Formula  Case  Method  Average Ni–N bond distance to the ligand ring [angstrom]  Mean bond length from Ni to the ligand's phenolic O [Å]  Mean bond length ⟨Ni–O$_{w}$⟩ [angstrom]  Count of donated hydrogen bonds to outer-sphere water  no. of H-bonds accepted from outer H₂O
aqueous [Ni(C9H6NO)(H2O)4]⁺  octahedral, triplet, ligand bound by 1 phenolic O and 1 ring N; ligand, in any protonation state: 8-hydroxyquinolinate  B3LYP-D4/C-PCM with 12 explicit outer waters  2.063  2.075  2.119  8  4